{"compound": "reaction Co(iPr-dad)2(g) + SiH3CH3(g) → CoSi(s) + 2 CH3CH(CH3)NCCHNC(CH3)CH3(g) + 1/2 C2H4(g) + 4 H2(g)", "system": "iPr-dad: 1,4-diisopropyl-1,4-diazabutadiene", "method": "RPBE//rev-vdW-DF2", "remark": "this method missed its lab check, putting depositions too far uphill", "reaction energy from total electronic energies [eV]": 2.22, "reaction free energy ΔG(T = 200 °C, pi = 1 bar for each gas) [eV]": -1.64, "reaction free energy ΔG(T = 300 °C, pi = 1 bar for each gas) [eV]": -2.30, "reaction free energy ΔG(T = 400 °C, pi = 1 bar for each gas) [eV]": -2.97}
{"compound": "reaction Rh(CH2CHCH2)3(g) + 3/2 Al(CH3)2Cl(g) → RhAl(s) + 1/2 AlCl3(g) + 3 CH3CHCH2(g) + 3/2 C2H2(g) + 3/2 H2(g)", "method": "rev-vdW-DF2", "remark": "this method missed its lab check, putting depositions too far uphill", "reaction energy from total electronic energies [eV]": 0.95, "reaction free energy ΔG(T = 200 °C, pi = 1 bar for each gas) [eV]": -2.04, "reaction free energy ΔG(T = 300 °C, pi = 1 bar for each gas) [eV]": -2.58, "reaction free energy ΔG(T = 400 °C, pi = 1 bar for each gas) [eV]": -3.12}
{"compound": "reaction Ni(iPr-dad)2(g) + 4 SiH3Cl(g) → NiSi2(s) + iPr-dad(g) + CH3CHCH2(g) + CH2CCH2(g) + 2 SiCl2(g) + 2 HCN(g) + 8 H2(g)", "system": "iPr-dad: 1,4-diisopropyl-1,4-diazabutadiene", "method": "RPBE//rev-vdW-DF2", "remark": "this method missed its lab check, putting depositions too far uphill", "reaction energy from total electronic energies [eV]": 5.99, "reaction free energy ΔG(T = 200 °C, pi = 1 bar for each gas) [eV]": -2.00, "reaction free energy ΔG(T = 300 °C, pi = 1 bar for each gas) [eV]": -3.44, "reaction free energy ΔG(T = 400 °C, pi = 1 bar for each gas) [eV]": -4.88}
{"compound": "reaction Rh(C2H4)2Cp(g) + 5/2 CH3OH(g) → Rh(s) + 2 C2H4(g) + 5/2 HCHO(g) + 5/2 C2H2(g) + 5/2 H2(g)", "method": "RPBE//rev-vdW-DF2", "remark": "this method missed its lab check, putting depositions too far uphill", "reaction energy from total electronic energies [eV]": 7.54, "reaction free energy ΔG(T = 200 °C, pi = 1 bar for each gas) [eV]": 2.35, "reaction free energy ΔG(T = 300 °C, pi = 1 bar for each gas) [eV]": 1.47, "reaction free energy ΔG(T = 400 °C, pi = 1 bar for each gas) [eV]": 0.59}
{"compound": "reaction Ru(C2H5)Cp(CO)2(g) → Ru(s) + 11/2 C(s) + CO2(g) + 5/2 CH4(g)", "method": "r2SCAN+rVV10//rev-vdW-DF2", "remark": "this method missed its lab check, putting depositions too far uphill", "reaction energy from total electronic energies [eV]": -3.84, "reaction free energy ΔG(T = 200 °C, pi = 1 bar for each gas) [eV]": -5.20, "reaction free energy ΔG(T = 300 °C, pi = 1 bar for each gas) [eV]": -5.46, "reaction free energy ΔG(T = 400 °C, pi = 1 bar for each gas) [eV]": -5.70}
{"compound": "the reaction 5/2 AlH3(N(CH3)3)(g) + 1/3 [MoF5]3(g) → Mo(s) + 5/2 AlHF2(g) + 5/2 N(CH3)3(g) + 5/2 H2(g)", "method": "r2SCAN+rVV10//rev-vdW-DF2", "remark": "this method missed its lab check, putting depositions too far uphill", "reaction energy from total electronic energies [eV]": -3.59, "reaction free energy ΔG(T = 200 °C, pi = 1 bar for each gas) [eV]": -6.95, "reaction free energy ΔG(T = 300 °C, pi = 1 bar for each gas) [eV]": -7.60, "reaction free energy ΔG(T = 400 °C, pi = 1 bar for each gas) [eV]": -8.24}
{"compound": "MoCl4(g) + 3 SiH3N(CH3)2(g) → MoSi2(s) + SiCl4(g) + 3 CH3NCH2(g) + 6 H2(g)", "method": "r2SCAN+rVV10//rev-vdW-DF2", "remark": "this method missed its lab check, putting depositions too far uphill", "reaction energy from total electronic energies [eV]": 0.58, "reaction free energy ΔG(T = 200 °C, pi = 1 bar for each gas) [eV]": -3.26, "reaction free energy ΔG(T = 300 °C, pi = 1 bar for each gas) [eV]": -3.91, "reaction free energy ΔG(T = 400 °C, pi = 1 bar for each gas) [eV]": -4.58}
{"compound": "the reaction 5 Al(C2H5)3(g) + TiBr4(g) → TiAl(s) + 4 Al(C2H5)2Br(g) + 7/2 C2H4(g) + 7/2 C2H6(g)", "method": "r2SCAN+rVV10//rev-vdW-DF2", "remark": "this method missed its lab check, putting depositions too far uphill", "reaction energy from total electronic energies [eV]": -0.18, "reaction free energy ΔG(T = 200 °C, pi = 1 bar for each gas) [eV]": -3.29, "reaction free energy ΔG(T = 300 °C, pi = 1 bar for each gas) [eV]": -3.91, "reaction free energy ΔG(T = 400 °C, pi = 1 bar for each gas) [eV]": -4.51}
{"compound": "reaction 3 Rh(acac)3(g) + 4 SiH4(g) → Rh3Si4(s) + 9 CH3CCH(g) + 9 CH2CO(g) + 7/2 H2(g) + 9 H2O(g)", "system": "acac: acetylacetonate", "method": "RPBE//rev-vdW-DF2", "remark": "this method missed its lab check, putting depositions too far uphill", "reaction energy from total electronic energies [eV]": 16.48, "reaction free energy ΔG(T = 200 °C, pi = 1 bar for each gas) [eV]": -3.85, "reaction free energy ΔG(T = 300 °C, pi = 1 bar for each gas) [eV]": -7.74, "reaction free energy ΔG(T = 400 °C, pi = 1 bar for each gas) [eV]": -11.60}
{"compound": "the reaction 2 NiSi(s) + NiCl2(g) → 3/2 Ni2Si(s) + 1/2 SiCl4(g)", "method": "r2SCAN+rVV10//rev-vdW-DF2", "remark": "this method missed its lab check, putting depositions too far uphill", "reaction energy from total electronic energies [eV]": -3.12, "reaction free energy ΔG(T = 200 °C, pi = 1 bar for each gas) [eV]": -2.62, "reaction free energy ΔG(T = 300 °C, pi = 1 bar for each gas) [eV]": -2.52, "reaction free energy ΔG(T = 400 °C, pi = 1 bar for each gas) [eV]": -2.42}
{"compound": "reaction Ru(chd)(CO)3(g) + 6 Al(CH3)3(g) → RuAl6(s) + chd(g) + 3 CO(g) + 18 CH3(g)", "system": "chd: 1,3-cyclohexadiene", "method": "optB88-vdW//rev-vdW-DF2", "remark": "this method missed its lab check, putting depositions too far uphill", "reaction energy from total electronic energies [eV]": 32.84, "reaction free energy ΔG(T = 200 °C, pi = 1 bar for each gas) [eV]": 21.62, "reaction free energy ΔG(T = 300 °C, pi = 1 bar for each gas) [eV]": 19.63, "reaction free energy ΔG(T = 400 °C, pi = 1 bar for each gas) [eV]": 17.67}
{"compound": "reaction TaCp(CO)4(g) + 3/2 [AlI3]2(g) + 5 H2(g) → Al3Ta(s) + CpH(g) + 4 CO(g) + 9 HI(g)", "method": "rev-vdW-DF2", "remark": "this method missed its lab check, putting depositions too far uphill", "reaction energy from total electronic energies [eV]": 12.42, "reaction free energy ΔG(T = 200 °C, pi = 1 bar for each gas) [eV]": 7.36, "reaction free energy ΔG(T = 300 °C, pi = 1 bar for each gas) [eV]": 6.40, "reaction free energy ΔG(T = 400 °C, pi = 1 bar for each gas) [eV]": 5.47}
{"compound": "reaction 2 Al3Ti(s) + AlH(CH3)2(g) → 2 TiC(s) + 7 Al(s) + 7/2 H2(g)", "method": "r2SCAN+rVV10//rev-vdW-DF2", "remark": "this method missed its lab check, putting depositions too far uphill", "reaction energy from total electronic energies [eV]": -0.20, "reaction free energy ΔG(T = 200 °C, pi = 1 bar for each gas) [eV]": -1.85, "reaction free energy ΔG(T = 300 °C, pi = 1 bar for each gas) [eV]": -2.08, "reaction free energy ΔG(T = 400 °C, pi = 1 bar for each gas) [eV]": -2.32}
{"compound": "reaction 21 NiSi(s) + NiCp2(g) → 11 Ni2Si(s) + 10 SiC(s) + 5 H2(g)", "method": "r2SCAN+rVV10//rev-vdW-DF2", "remark": "this method missed its lab check, putting depositions too far uphill", "reaction energy from total electronic energies [eV]": -6.18, "reaction free energy ΔG(T = 200 °C, pi = 1 bar for each gas) [eV]": -8.87, "reaction free energy ΔG(T = 300 °C, pi = 1 bar for each gas) [eV]": -9.23, "reaction free energy ΔG(T = 400 °C, pi = 1 bar for each gas) [eV]": -9.57}
{"compound": "reaction Co(Me-amd)2(g) → Co(s) + 2 CH3CN(g) + C2H4(g) + 2 HCN(g) + 3 H2(g)", "system": "Me-amd: N,N'-dimethylacetamidinate", "method": "r2SCAN+rVV10//rev-vdW-DF2", "remark": "this method missed its lab check, putting depositions too far uphill", "reaction energy from total electronic energies [eV]": 5.61, "reaction free energy ΔG(T = 200 °C, pi = 1 bar for each gas) [eV]": -0.01, "reaction free energy ΔG(T = 300 °C, pi = 1 bar for each gas) [eV]": -0.98, "reaction free energy ΔG(T = 400 °C, pi = 1 bar for each gas) [eV]": -1.94}
{"compound": "reaction Ir(C2H4)2Cp(g) + 25/4 O2(g) → Ir(s) + 2 C2H4(g) + 5 CO2(g) + 5/2 H2O(g)", "method": "optB88-vdW//rev-vdW-DF2", "remark": "this method missed its lab check, putting depositions too far uphill", "reaction energy from total electronic energies [eV]": -26.57, "reaction free energy ΔG(T = 200 °C, pi = 1 bar for each gas) [eV]": -27.97, "reaction free energy ΔG(T = 300 °C, pi = 1 bar for each gas) [eV]": -28.28, "reaction free energy ΔG(T = 400 °C, pi = 1 bar for each gas) [eV]": -28.59}
{"compound": "the reaction RuCl2(CO)3(g) + O3(g) → Ru(s) + 3 CO2(g) + Cl2(g)", "method": "rev-vdW-DF2", "remark": "this method missed its lab check, putting depositions too far uphill", "reaction energy from total electronic energies [eV]": -6.95, "reaction free energy ΔG(T = 200 °C, pi = 1 bar for each gas) [eV]": -7.87, "reaction free energy ΔG(T = 300 °C, pi = 1 bar for each gas) [eV]": -8.07, "reaction free energy ΔG(T = 400 °C, pi = 1 bar for each gas) [eV]": -8.26}
{"compound": "net deposition reaction TiI4 (g) + 4 SiH2I2 (g) -> TiSi2 (s) + 2 SiI2 (g) + 8 HI (g)", "method": "rev-vdW-DF2", "remark": "this method missed its lab check, putting depositions too far uphill", "reaction energy from total electronic energies [eV]": 7.57, "reaction free energy ΔG(T = 200 °C, pi = 1 bar for each gas) [eV]": 4.09, "reaction free energy ΔG(T = 300 °C, pi = 1 bar for each gas) [eV]": 3.46, "reaction free energy ΔG(T = 400 °C, pi = 1 bar for each gas) [eV]": 2.82}
{"compound": "reaction 2 Ru(Me-amd)2(CO)2(g) + 3 SiH2I2(g) → Ru2Si3(s) + 4 CH3NCCH2(g) + 4 HCN(g) + 4 CO(g) + 9 H2(g) + 3 I2(g)", "system": "Me-amd: N,N'-dimethylacetamidinate", "method": "RPBE//rev-vdW-DF2", "remark": "this method missed its lab check, putting depositions too far uphill", "reaction energy from total electronic energies [eV]": 15.59, "reaction free energy ΔG(T = 200 °C, pi = 1 bar for each gas) [eV]": 0.85, "reaction free energy ΔG(T = 300 °C, pi = 1 bar for each gas) [eV]": -1.74, "reaction free energy ΔG(T = 400 °C, pi = 1 bar for each gas) [eV]": -4.33}
{"compound": "deposition of IrSi(s) from IrH(PF3)4(g) and 1/3 Si3H8(g), releasing 4 PF3(g) and 11/6 H2(g)", "method": "RPBE//rev-vdW-DF2", "remark": "this method missed its lab check, putting depositions too far uphill", "reaction energy from total electronic energies [eV]": 0.33, "reaction free energy ΔG(T = 200 °C, pi = 1 bar for each gas) [eV]": -3.06, "reaction free energy ΔG(T = 300 °C, pi = 1 bar for each gas) [eV]": -3.69, "reaction free energy ΔG(T = 400 °C, pi = 1 bar for each gas) [eV]": -4.32}
{"compound": "net deposition reaction TaF5 (g) + 13⁄4 SiH4 (g) -> TaSi2 (s) + 5⁄4 SiF4 (g) + 13⁄2 H2 (g)", "method": "RPBE//rev-vdW-DF2", "remark": "this method missed its lab check, putting depositions too far uphill", "reaction energy from total electronic energies [eV]": -1.89, "reaction free energy ΔG(T = 200 °C, pi = 1 bar for each gas) [eV]": -3.54, "reaction free energy ΔG(T = 300 °C, pi = 1 bar for each gas) [eV]": -3.85, "reaction free energy ΔG(T = 400 °C, pi = 1 bar for each gas) [eV]": -4.17}
{"compound": "reaction 14 Al(CH3)2Cl(g) + TiI4(g) → Al3Ti(s) + 7 Al(CH3)Cl2(g) + 4 AlI(g) + 21 CH3(g)", "method": "optB88-vdW//rev-vdW-DF2", "remark": "this method missed its lab check, putting depositions too far uphill", "reaction energy from total electronic energies [eV]": 43.60, "reaction free energy ΔG(T = 200 °C, pi = 1 bar for each gas) [eV]": 31.05, "reaction free energy ΔG(T = 300 °C, pi = 1 bar for each gas) [eV]": 28.85, "reaction free energy ΔG(T = 400 °C, pi = 1 bar for each gas) [eV]": 26.66}
{"compound": "reaction 3/2 TiSi(s) + SiH3Cl(g) → 5/4 TiSi2(s) + 1/4 TiCl4(g) + 3/2 H2(g)", "method": "r2SCAN+rVV10//rev-vdW-DF2", "remark": "this method missed its lab check, putting depositions too far uphill", "reaction energy from total electronic energies [eV]": -0.27, "reaction free energy ΔG(T = 200 °C, pi = 1 bar for each gas) [eV]": -0.65, "reaction free energy ΔG(T = 300 °C, pi = 1 bar for each gas) [eV]": -0.72, "reaction free energy ΔG(T = 400 °C, pi = 1 bar for each gas) [eV]": -0.79}
{"compound": "reaction 82/3 CuAl2(s) + [Cu(iPr-amd)]2(g) → 16/3 Al4C3(s) + 88/3 CuAl(s) + 4 AlN(s) + 17 H2(g)", "system": "iPr-amd: N,N'-diisopropylacetamidinate", "method": "RPBE//rev-vdW-DF2", "remark": "this method missed its lab check, putting depositions too far uphill", "reaction energy from total electronic energies [eV]": -6.79, "reaction free energy ΔG(T = 200 °C, pi = 1 bar for each gas) [eV]": -17.88, "reaction free energy ΔG(T = 300 °C, pi = 1 bar for each gas) [eV]": -19.35, "reaction free energy ΔG(T = 400 °C, pi = 1 bar for each gas) [eV]": -20.84}
{"compound": "reaction 13/2 Mo(s) + CH3CH(CH3)OH(g) → 3 Mo2C(s) + 1/2 MoO2(s) + 4 H2(g)", "method": "RPBE//rev-vdW-DF2", "remark": "not checked against measurements", "reaction energy from total electronic energies [eV]": -0.16, "reaction free energy ΔG(T = 200 °C, pi = 1 bar for each gas) [eV]": -2.52, "reaction free energy ΔG(T = 300 °C, pi = 1 bar for each gas) [eV]": -2.82, "reaction free energy ΔG(T = 400 °C, pi = 1 bar for each gas) [eV]": -3.14}
{"compound": "the reaction CoCp(CO)2(g) + Si2H6(g) → CoSi2(s) + 5/2 C2H2(g) + 2 CO(g) + 3 H2(g)", "method": "RPBE//rev-vdW-DF2", "remark": "this method missed its lab check, putting depositions too far uphill", "reaction energy from total electronic energies [eV]": 4.95, "reaction free energy ΔG(T = 200 °C, pi = 1 bar for each gas) [eV]": 1.01, "reaction free energy ΔG(T = 300 °C, pi = 1 bar for each gas) [eV]": 0.27, "reaction free energy ΔG(T = 400 °C, pi = 1 bar for each gas) [eV]": -0.46}
{"compound": "reaction 2 NiAl(s) + Al(C2H5)3(g) → Ni2Al3(s) + 9/4 C(s) + 15/4 CH4(g)", "method": "r2SCAN+rVV10//rev-vdW-DF2", "remark": "this method missed its lab check, putting depositions too far uphill", "reaction energy from total electronic energies [eV]": -2.75, "reaction free energy ΔG(T = 200 °C, pi = 1 bar for each gas) [eV]": -4.18, "reaction free energy ΔG(T = 300 °C, pi = 1 bar for each gas) [eV]": -4.45, "reaction free energy ΔG(T = 400 °C, pi = 1 bar for each gas) [eV]": -4.71}
{"compound": "reaction Co(acac)3(g) + Al(C2H5)3(g) → CoAl(s) + 15/2 C2H4(g) + 6 CO(g) + 3 H2(g)", "system": "acac: acetylacetonate", "method": "r2SCAN+rVV10//rev-vdW-DF2", "remark": "this method missed its lab check, putting depositions too far uphill", "reaction energy from total electronic energies [eV]": 14.41, "reaction free energy ΔG(T = 200 °C, pi = 1 bar for each gas) [eV]": 2.51, "reaction free energy ΔG(T = 300 °C, pi = 1 bar for each gas) [eV]": 0.36, "reaction free energy ΔG(T = 400 °C, pi = 1 bar for each gas) [eV]": -1.77}
{"compound": "the reaction 3 IrCp(CO)2(g) + 5 SiH4(g) → Ir3Si5(s) + 3 CpH(g) + 6 CO(g) + 17/2 H2(g)", "method": "r2SCAN+rVV10//rev-vdW-DF2", "remark": "this method missed its lab check, putting depositions too far uphill", "reaction energy from total electronic energies [eV]": -2.31, "reaction free energy ΔG(T = 200 °C, pi = 1 bar for each gas) [eV]": -8.18, "reaction free energy ΔG(T = 300 °C, pi = 1 bar for each gas) [eV]": -9.31, "reaction free energy ΔG(T = 400 °C, pi = 1 bar for each gas) [eV]": -10.45}
{"compound": "reaction NiCp(NO)(g) + 1/2 Si2Cl6(g) + 9/2 H2(g) → NiSi(s) + CpH(g) + 3 HCl(g) + NH3(g) + H2O(g)", "method": "optB88-vdW//rev-vdW-DF2", "remark": "this method missed its lab check, putting depositions too far uphill", "reaction energy from total electronic energies [eV]": -1.73, "reaction free energy ΔG(T = 200 °C, pi = 1 bar for each gas) [eV]": -1.57, "reaction free energy ΔG(T = 300 °C, pi = 1 bar for each gas) [eV]": -1.64, "reaction free energy ΔG(T = 400 °C, pi = 1 bar for each gas) [eV]": -1.70}
{"compound": "the reaction 2 NiCp2(g) + SiH4(g) → Ni2Si(s) + 4 CpH(g)", "method": "r2SCAN+rVV10//rev-vdW-DF2", "remark": "this method missed its lab check, putting depositions too far uphill", "reaction energy from total electronic energies [eV]": -2.86, "reaction free energy ΔG(T = 200 °C, pi = 1 bar for each gas) [eV]": -3.36, "reaction free energy ΔG(T = 300 °C, pi = 1 bar for each gas) [eV]": -3.51, "reaction free energy ΔG(T = 400 °C, pi = 1 bar for each gas) [eV]": -3.65}
{"compound": "reaction 58 TiAl(s) + Ti(CH3CH(CH3)O)4(g) → 29 TiAl2(s) + 14 TiH2(s) + 12 TiC(s) + 4 TiO(s)", "method": "r2SCAN+rVV10//rev-vdW-DF2", "remark": "this method missed its lab check, putting depositions too far uphill", "reaction energy from total electronic energies [eV]": -41.89, "reaction free energy ΔG(T = 200 °C, pi = 1 bar for each gas) [eV]": -40.17, "reaction free energy ΔG(T = 300 °C, pi = 1 bar for each gas) [eV]": -39.31, "reaction free energy ΔG(T = 400 °C, pi = 1 bar for each gas) [eV]": -38.49}